{"compound": "Ca₂Zn₄AlSi₃", "space_group": "C222, orthorhombic", "method": "r2SCAN meta-GGA", "average volume per atom [Å³ per atom]": 18.0}
{"compound": "Li₂TeI₆", "space_group": "R3̄, rhombohedral", "method": "TASK", "calculated E_g (direct) [eV]": 2.703}
{"compound": "AgZn₂GaO₄", "space_group": "I4̄2m, tetragonal", "system": "at 4 GPa", "method": "SevenNet-0 (machine-learned potential)", "average volume per atom [Å³ per atom]": 12.8}
{"compound": "Al₂PSb", "space_group": "Fdd2, orthorhombic", "system": "I-4 order", "method": "DFT (PBEsol)", "total energy with respect to the I4̄2d-ordered phase [meV/atom]": 0.000}
{"compound": "CsCoS₂", "space_group": "R3m, rhombohedral", "method": "PBEsol+SOC", "harmonic average of the effective mass of holes over crystal directions [m_0]": 1.886}
{"compound": "V2CrMn3", "space_group": "R-3m", "system": "on the lattice of Mo2CrMn3", "method": "HSE06 hybrid DFT", "DOS near E_F (about ±0.2 eV) [states/eV per atom]": 0.713}
{"compound": "Ag₂Zn₃Ga₃", "space_group": "R32, rhombohedral", "method": "DFT (PBEsol)", "ΔE_f [eV per atom]": -0.02}
{"compound": "Pb3SnSeTe2S", "space_group": "Pmm2", "system": "-1.6% biaxial strain in the (001) plane", "method": "DFT (PBEsol)", "average volume per atom [Å³ per atom]": 29.1}
{"compound": "PdNiSn₂", "space_group": "P4mm, tetragonal", "system": "+4.5% biaxial strain in the (001) plane", "method": "v2-sregTM", "calculated band gap E_g [eV]": 0.00}
{"compound": "Li2MgI4", "space_group": "P-1", "method": "HSE06 hybrid DFT", "calculated band gap E_g [eV]": 3.38}
{"compound": "UPt₂In", "space_group": "I4/mmm, tetragonal", "system": "+1% biaxial strain in the (001) plane", "method": "r2SCAN meta-GGA", "remark": "doubtful", "calculated band gap E_g [eV]": 0.00}
{"compound": "EuNiSn₃", "space_group": "I4mm, tetragonal", "system": "-0.8% biaxial strain in the (001) plane", "method": "DFT (PBEsol)", "net spin moment [μB per atom]": 1.37}
{"compound": "Mo2WCo5Ni4", "space_group": "Pmm2", "system": "at 4 GPa", "method": "r2SCAN meta-GGA", "longest center-to-vertex distance in the Ni coordination polyhedron [Å]": 2.571, "ΔV/V [%]": -1.408}
{"compound": "RbBaHgBi", "space_group": "F4̄3m, cubic", "method": "optB88-vdW", "ΔE_f [eV per atom]": -0.68}
{"compound": "TiPdPb", "space_group": "F4̄3m, cubic", "method": "TASK", "harmonic average of the effective mass of holes over crystal directions [m_0]": 0.614}
{"compound": "MnZn₂InN", "space_group": "P4/mmm, tetragonal", "method": "DFT (PBEsol)", "remark": "doubtful", "net spin moment [μB per atom]": 0.61}
{"compound": "In4Ga2AlP7", "space_group": "R3m", "system": "+0.5% uniaxial strain along [1-100]", "method": "HSE06 hybrid DFT", "calculated E_g (direct) [eV]": 1.558}
{"compound": "AgCuIn2S4", "space_group": "I-42m", "system": "+2.25% shear strain between [001] and [110]", "method": "r2SCAN meta-GGA", "median energy of optical transitions [eV]": 4.552, "E_strain [meV/atom]": 1.066, "τ [GPa]": 0.662}
{"compound": "Fr₃RbBrCl₃", "space_group": "Amm2, orthorhombic", "method": "HSE06 hybrid DFT", "calculated E_g (direct) [eV]": 5.317, "median energy of optical transitions [eV]": 11.66}
{"compound": "Ta₃W₅", "space_group": "R32, rhombohedral", "method": "r2SCAN meta-GGA", "ΔE_f [eV per atom]": 0.04}
{"compound": "TlGeBiI6", "space_group": "P312", "method": "HSE06 hybrid DFT", "remark": "doubtful", "electron effective mass m* [m_0]": 0.43}
{"compound": "Hf2Ge", "space_group": "I4/mcm", "system": "-3% uniaxial strain along [110]", "method": "r2SCAN meta-GGA", "E_strain [meV/atom]": 12.73, "σ (uniaxial, tension positive) [GPa]": -7.129}
{"compound": "Ca2P2O7", "space_group": "C2/m", "method": "r²SCAN+D3(BJ)-ATM", "electron effective mass m* [m_0]": 0.53}
{"compound": "InBi₂Se₄", "space_group": "R3̄m, rhombohedral", "method": "HISS", "calculated band gap E_g [eV]": 0.00}
{"compound": "LuPd₃B", "space_group": "Pm3̄m, cubic", "method": "AM05", "DOS near E_F (about ±0.2 eV) [states/eV per atom]": 0.571}
{"compound": "Pd₂PTe₃", "space_group": "P3̄m1, trigonal", "method": "TM", "calculated band gap E_g [eV]": 0.00}
{"compound": "MnCrP₂", "space_group": "P6₃/mmc, hexagonal", "method": "PET-OMat-S (machine-learned potential)", "frequency of the lowest Γ-point optical mode (negative values denote imaginary frequencies) [cm^-1]": 139.9}
{"compound": "Si2C3", "space_group": "C2/m", "method": "Tersoff (force field)", "remark": "doubtful: it relaxed to a cell whose proportions differ from the given one's by over 8%", "average volume per atom [Å³ per atom]": 9.5}
{"compound": "CuAu-ordered CuInS2", "space_group": "P-4m2", "system": "+0.8% biaxial strain in the (001) plane", "method": "DFT (PBEsol)", "E_strain [meV/atom]": 0.506, "mean in-plane stress (negative in compression) [GPa]": 0.593}
{"compound": "K₂Sb₂SSe₃", "space_group": "P1, triclinic", "system": "at 4 GPa", "method": "r2SCAN meta-GGA", "average volume per atom [Å³ per atom]": 26.8}
{"compound": "In₂Al₂NP₃", "space_group": "P3m1, trigonal", "method": "GFN1-xTB (tight binding)", "average volume per atom [Å³ per atom]": 21.8}
{"compound": "Ti₂InN", "space_group": "R3m, rhombohedral", "system": "-3% biaxial strain in the (11-20) plane", "method": "PET-OMAD-S (machine-learned potential)", "average volume per atom [Å³ per atom]": 13.5}